First-principles data

GGA-PBEsol predicts that UMn2Sn2 [I4/mmm] (remark: not the ground state; without LO-TO splitting) has a highest optical phonon frequency at Γ of 244 1/cm.